First-principles data

SrNi2Sb2 (space group I4/mmm)
functional: DFT-r2SCAN
fraction of daylight transmitted by a 10-nm-thick film: 41 %
bandwidth of hyperbolic dispersion: 0.00 eV
interband ε2 averaged over 800–2500 nm: 15

Rb2UOCl5 (space group I4mm)
functional: DFT-HSE06
computed smallest valence-to-conduction band separation at the same k-point: 3.69 eV

Sr2Pd3AgZn4 (space group P-4m2)
functional: DFT-r2SCAN
imaginary dielectric function ε2 (interband only) at 3 eV: 6.0
imaginary dielectric function ε2 (interband only) at 5 eV: 2.9

CaIn2Sb (space group I-4m2)
functional: r2SCAN+rVV10
number of electrons in occupied 5s states per In atom: 1.5
band center ε_5s − EF of occupied In states: -4.69 eV
number of electrons in occupied 5p states per In atom: 2.0
band center ε_5p − EF of occupied In states: -3.04 eV
number of electrons in occupied 5s states per Sb atom: 1.7
band center ε_5s − EF of occupied Sb states: -8.93 eV

IrPtZnGa (space group F-43m)
functional: DFT-r2SCAN
cell volume per atom: 14.0 Å3/atom

RbLiSeF6 (space group P312)
functional: r2SCAN + SOC
spin splitting of the valence band: 1 meV
spin splitting of the conduction band: 5 meV
spin-splitting coefficient α for conduction electrons: 0.09 eV Å

SrFeAl3 (space group Pm-3m)
functional: DFT-r2SCAN
N_4d(EF) of Sr in states/(eV·Sr atom): 0.26
N_3d(EF) of Fe in states/(eV·Fe atom): 0.37
N_3p(EF) of Al in states/(eV·Al atom): 0.10

PdCu2Au9 (space group P4/mmm)
functional: DFT-r2SCAN
D(EF) with spin-orbit interaction: 0.26 per eV per atom

Sc6CoIr5 (space group Cmmm)
functional: DFT-r2SCAN
NN Sc–Co separation: 2.75 Å
NN Sc–Ir separation: 2.75 Å

CsSrBiBr6 (space group P312)
functional: r2SCAN+rVV10
formation energy: -1.61 eV/atom

Sr2Mg12Sn7 (space group P-6)
functional: DFT-r2SCAN
g(EF): 0.16 per eV per atom

NiPt3Zn (space group C2/m)
functional: DFT-r2SCAN
mean Bader atomic volume of nickel: 10.4 Å^3
mean Bader atomic volume of platinum: 16.6 Å^3
mean Bader atomic volume of zinc: 10.2 Å^3